Computed values

We ran scalar-relativistic MP2 on the isolated neutral Cl–Y diatomic system (lowest electronic state found, head-on collision, by centre-of-mass energy) (remark: not checked against measurements; less sure, as one determinant describes the pair poorly) and found that its turning-point distance for a collision energy of 100 eV is 1.057 angstrom. We ran r²SCAN+rVV10 on a c-HfO2 (111) slab in vacuum (Fm-3m, 5 cation layers) (at -1.5% biaxial strain, bare, held to its symmetry) (remark: not checked against measurements) and found that its E_bulk(parent crystal, same strain) − E_bulk(monoclinic P21/c, unstrained) is 218.8 meV per cation. When C adlayer on the Si-terminated NiSi2(111) surface (1.15 nm² cell) is calculated with rev-vdW-DF2 (remark: the surface itself rearranges; lies above a mixture of thinner and denser layers in rev-vdW-DF2; may be far too high, as forms that rebuild the surface were set aside), the electron work function at a surface coverage of 5.2 nm⁻² is 4.68 eV and the mean Bader charge per adsorbate at 5.2 per nm² is -2.20 e. We ran LC-ωPBE-D3(BJ)/SMD//B3LYP-D4 with no outer waters on the aqueous conversion of [TiO(C3H2O4)(H2O)3] (distorted octahedral, singlet, ligand bound by 2 carboxyl O) to [Ti(C3H3O4)(OH)3(H2O)] (octahedral, singlet, ligand bound by 2 carboxyl O, protonated at carboxyl O) (balanced by liquid water; ligand, in any protonation state: malonate) (remark: not checked against measurements) and found that its standard-state Gibbs free energy change (25 °C) is 15.2 kJ mol⁻¹. When Na substituting for W in amorphous WN (mean over sites) is calculated with DFT (r2SCAN) (remark: not checked against measurements; a learned potential made the glass; only 1 site gave a value; sites were chosen for an easy hop of the host's atom), the energy barrier for hopping into an adjacent W vacancy is 0.15 eV and the ΔEa vs W self-diffusion, vacancy hop (barrier difference − binding) is -1.24 eV. When the gas-phase dissociative electron attachment e⁻ + Co(MeCp)H → CoH + MeCp⁻ is calculated with PBE0-D3(BJ)//ωB97X-D3(BJ) (remark: not checked against measurements), the thermochemical threshold Eth(0 K) is 1.63 eV. We ran LDA on r²SCAN+rVV10 geometries on a shorted KNbO3 FeCAP (P4mm phase, (001) orientation) with VO2-terminated SrVO3(001) on both sides (17 cation planes thick, ending in KO, cubic perovskite SrVO3 strained to fit the film, abrupt single-domain model) (remark: the same calculation in HSE06 missed its lab check; sensitive to the k-mesh; sensitive to spin; carriers spilled into the film in r2SCAN+rVV10, so barriers and fields reflect a pinned band edge, not the interface) and found that its n-type SBH (polarization away from the interface) is -0.04 eV, its electron Schottky barrier height with polarization pointing toward the interface is -0.22 eV, its hole SBH at the interface on the tail side of the polarization vector is 1.57 eV and its hole Schottky barrier height with polarization pointing toward the interface is 1.74 eV. We ran DFT-LDA on perovskite BaTiO3 with 1 Sn for Ti in 8 formula units (stress-free, space group R3m, pseudocubic axes a ≤ b ≤ c, single domain at 0 K and fixed strain) (remark: the same calculation in r2SCAN+rVV10 missed its lab check; the cell is polar, so this may be a frozen ferroelectric's response) and found that its orientationally averaged static dielectric constant is 61.0, its static dielectric constant along a is 61.0, its total (electronic + ionic) dielectric constant along b is 61.0 and its c-axis static dielectric constant is 61.0. We ran PBEsol on r²SCAN+rVV10 geometries on rutile-phase TiO2 containing 2 Al in place of Ti and 1 vacant O site per 8 formula units (lowest arrangement found, (110) film clamped to the lattice of MoO2, space group P1, the ideal rutile cell's axes a ≤ b) (remark: this method missed its lab check) and found that its electronic dielectric constant along a is 5.23, its electronic dielectric constant ε∞ along b is 5.20 and its optical dielectric constant along the c axis is 6.42. We ran scalar-relativistic Hartree-Fock on the isolated neutral Kr–In diatomic system (lowest electronic state found, head-on collision, by centre-of-mass energy) (remark: not checked against measurements) and found that its turning-point distance for a collision energy of 1 eV is 2.649 angstrom, its turning-point distance for a collision energy of 3 eV is 2.251 angstrom, its turning-point distance for a collision energy of 10 eV is 1.856 angstrom, its turning-point distance for a collision energy of 30 eV is 1.525 angstrom, its turning-point distance for a collision energy of 100 eV is 1.187 angstrom and its turning-point distance for a collision energy of 300 eV is 0.926 angstrom. We ran r²SCAN + harmonic transition-state theory on V_O near the a-SiO2/a-InGaZnO4 interface (3.3 Å into the amorphous InGaZnO4 from interface 1, total charge +1, reaction: H in the O vacancy → the vacancy + H on a nearby anion) (remark: one path at one site in one model; the reactants have a lower arrangement; only H's modes are counted; no tunnelling; not checked against measurements) and found that its forward H/D kinetic isotope effect at 125 °C is 1.8 and its forward H/D kinetic isotope effect at 400 °C is 1.6. When the added Cu atom (originally bonded to 3 Cu) on adatom on Cu(111) (1.37 nm² cell) is calculated with r²SCAN+rVV10, the Bader charge q of the copper atom is 0.03 e and the shortest bond length between the Cu atom and the surface is 2.35 angstrom. When the gas-phase dissociative electron attachment e⁻ + iPrCp → C8H10 (SMILES CC(C)C1=CC=C[C]1) + H⁻ (parent molecule: isopropylcyclopentadienyl radical) is calculated with B2GP-PLYP-D3(BJ)//ωB97X-D3(BJ) (remark: not checked against measurements), the thermochemical threshold Eth(0 K) is 4.30 eV. We ran hybrid DFT (HSE06) on O interstitial in amorphous In2O3 (at a site where it rests at charge 0 as a peroxide ion, with O bonded to In at 2.18 Å, In at 2.49 Å, In at 2.54 Å, and O bonded to In at 2.11 Å, In at 2.36 Å, In at 2.45 Å) (remark: a learned potential made the glass; not checked against measurements, and a related check on crystals missed; the RPA puts such levels lower in energy; one site in one model) and found that its charge-state transition level (0/2-) under the CBM is 0.96 eV. We ran HSE06-D3(BJ)//r²SCAN+rVV10 on the etch step *Zr + *OH + HF(g) → *Zr-F + H2O(g) (HF turning OH into H2O) on hydroxylated monoclinic ZrO2(001), with 7.5 bridging OH per nm² (1.07 nm² cell) (remark: not checked against measurements; other bonds change too) and found that its most favorable ΔEr among the sites examined, with reactants and products both at infinite separation is -0.42 eV. We ran PBEsol + Boltzmann transport with a constant relaxation time on full-Heusler GeLiPd2 (r2SCAN structure) (remark: the same calculation in r2SCAN missed its lab check on Hall coefficients for a constant mean free path; the lattice has imaginary phonons at 295 K in one or more functionals) and found that its ordinary RH at 295 K (low-field limit, negative if electron-like) is 0.308 ×10⁻¹⁰ m³/C. When the gas-phase reaction Co(triaz)3 → Co(triaz)2 + triaz (triaz: 1,3-diisopropyltriazenido) is calculated with a collision-limit estimate on ωB97M(2)//PBE0-D3(BJ) (remark: not checked against measurements; the functionals disagree widely; far from the other functionals; a ground state's spin is unsure), the log₁₀ of the upper-bound high-pressure-limit rate coefficient in s⁻¹ at 200 °C is -6.6, the log₁₀ of the upper-bound high-pressure-limit rate coefficient in s⁻¹ at 300 °C is -1.0 and the log₁₀ of the upper-bound high-pressure-limit rate coefficient in s⁻¹ at 400 °C is 3.0. We ran CCSD(T)//ωB97X-D3(BJ) on the reaction HOCO(g) → CO2(g) + H(g) (parent molecule: hydroxyformyl radical) (remark: not checked against measurements) and found that its ΔE_diss(0 K) is -0.05 eV. We ran scalar-relativistic PBE0 on the isolated neutral Te–Re diatomic system (lowest electronic state found, relative to the separate atoms) (remark: not checked against measurements) and found that its two-body interaction energy at 0.4 Å separation is 8431.3 eV, its two-body interaction energy at 0.45 Å separation is 5839.5 eV, its two-body interaction energy at 0.5 Å separation is 4179.9 eV, its two-body interaction energy at 0.6 Å separation is 2298.9 eV, its two-body interaction energy at 0.7 Å separation is 1318.9 eV and its two-body interaction energy at 0.8 Å separation is 780.4 eV. When the coherent twin boundary on (111) in BAs in F-43m (a rotation twin, under 2% tensile biaxial strain in the plane) is calculated with DFT (r2SCAN), the expansion normal to the fault plane is 0.027 angstrom and the potential energy offset for electrons across the fault, cation-face side minus anion-face side is -0.034 eV. When a surface O atom (bonded to 3 Ti; accepting an H bond from N; 0.1 Å below the adsorbate-free surface's top heavy atom) beside intact adsorbed NMe3 on TiN(111) with a complete O monolayer at the would-be N positions and 1/3 ML of H bound to O (coverage 1.08 per nm²) is calculated with r²SCAN+rVV10 (remark: an idealized termination), the shortest O–Ti bond is 2.03 angstrom, the longest O–Ti bond is 2.04 angstrom and the acceptor···H separation in the H bond accepted from N–H is 1.31 angstrom. We ran LAK + Boltzmann transport on hcp Ru(10-11) under a thin melt-quenched SiO2 layer (layer of 40 atoms per nm², mean of 2 samples, cut with its top layer 0.34 Å above the next, 105 Å² surface cell) (remark: the same calculation in r2SCAN missed its lab check; a learned potential made the layer) and found that its 1 - p (0 for a specular surface) is 0.854, its current-direction-averaged slope of film resistivity versus inverse thickness per surface, thick-film limit is 7.68 μΩ cm nm, its surface-scattering contribution to the resistivity–thickness product per surface, thick-film limit, current along [1-210] is 7.50 μΩ cm nm and its surface-scattering contribution to the resistivity–thickness product per surface, thick-film limit, current along [10-1-2] is 7.85 μΩ cm nm. We ran r²SCAN-D4//ωB97X-D3(BJ) on the gas-phase dissociative electron attachment e⁻ + Ga(OiPr) → Ga + OiPr⁻ (remark: not checked against measurements) and found that its thermochemical threshold Eth(0 K) is 2.35 eV. When MoCl5 adsorbed on a full inhibitor layer of (dimethylamino)trimethylsilane (bound by SiMe3(NMe2) + H* → SiC3H9* + C2H7N; 2.0 per nm²) on β-Si3N4(0001) with 6.0 OH and 6.0 NH per nm² (1.50 nm² cell) is calculated with optB88-vdW//r²SCAN+rVV10 (remark: not checked against measurements; the slab has a lower form), the molecular E_ads, negative for exothermic adsorption is -0.60 eV.